Simulation summary

At the r²SCAN+rVV10 level, PbS(100) covered by Ba2PdF6(100) shows a work of separation of 0.76 J/m², a shortest distance across of 2.45 Å and an interface dipole of -0.12 eV.

According to r²SCAN+rVV10, Ba(110) on Ga-ended Ti2GaC(0001) (211 MAX structure) has a work of separation of 1.85 J/m², a work of adhesion (at most twice the metal's surface energy) of 0.80 J/m², a contact angle of 0 degrees and a spacing of 2.26 Å.

According to r²SCAN+rVV10, NaNO3(11-20) covered by FeB(001) (remark: this method failed a lab check: work of separation) has a work of separation of 1.36 J/m².

At the r²SCAN+rVV10 level, KO(110) covered by PdCoO2(01-12) (remark: this method failed a lab check: work of separation) shows a work of separation of 1.12 J/m².